Simulation summary

transition-state theory on r2SCAN+rVV10 predicts that (1-ethyl-1,4-cyclohexadiene)(ethylbenzene)ruthenium adsorbed on a full inhibitor layer of ethanol (bound by EtOH → C2H5O* + ½ H2; 6.7 per nm²) on bare TiN(100) slab (at a gas pressure of 10 Pa, in a 1.78 nm² simulation cell) (remark: not checked against measurements; its electronic state is in doubt; with estimated vibrations) has a log10 of the equilibrium fractional coverage by the intact molecule, ignoring reactions (250 °C) of -10.0.
transition-state theory on rev-vdW-DF2//r2SCAN+rVV10 predicts that (ethylcyclopentadienyl)(pyrrolyl)ruthenium adsorbed on a full inhibitor layer of acetylacetone (enol) (bound by Hacac + NH2* → C5H7O2* + NH3; 3.4 per nm²), less one molecule per cell, on amorphous Si3N4 with 4.3 NH2 and 4.3 NH per nm² (1.16 nm² cell, gas at 10 Pa) (remark: not checked against measurements; one patch of a glass that a learned potential made; the slab has a lower form; with estimated vibrations) has a log10 of the equilibrium fractional coverage by the intact molecule, ignoring reactions (250 °C) of -8.0.
transition-state theory on r2SCAN+rVV10 gives HfCl4 adsorbed on a full inhibitor layer of butanal (bound by butanal → C4H7O* + ½ H2; 5.9 per nm²), less one molecule per cell, on clean Mo(110) (at a gas pressure of 10 Pa, in a 1.54 nm² simulation cell) (remark: not checked against measurements; the adsorbed precursor has a lower state, perhaps behind a barrier; with estimated vibrations) a log10 of the equilibrium fractional coverage by the intact molecule, ignoring reactions (250 °C) of -9.2.
transition-state theory on r2SCAN+rVV10 predicts that tetrakis(ethylmethylamido)hafnium adsorbed on a full inhibitor layer of butanethiol (bound by BuSH + OH* → C4H9S* + H2O; 3.3 per nm²), less one molecule per cell, on amorphous HfO2 with 6.7 OH per nm² (1.19 nm² cell, gas at 10 Pa) (remark: not checked against measurements; one patch of a glass that a learned potential made; with estimated vibrations) has a log10 of the equilibrium fractional coverage by the intact molecule, ignoring reactions (250 °C) of -6.5.